BaLaNO (space group No. 160) by r²SCAN => theoretical largest eigenvalue gap in the neighborhood of the Fermi level 1.241 eV, theoretical energy gap between occupied and unoccupied states 1.241 eV
Mo2NbVSe8 (space group No. 25) by MACE-MPA-0 (machine-learned potential) (remark: doubtful: it includes the strain energy of another functional's geometry) => E_f -0.70 eV atom⁻¹
Na7PbLi8S8 (space group Cm), middle pair by HSE => minimum distance between the two lead atoms 3.053 angstrom
In6Sn7 (space group R-3m), (0001) surface, 10.1 Å film by MACE-MPA-0 (machine-learned potential) => E_surf 0.32 J m-2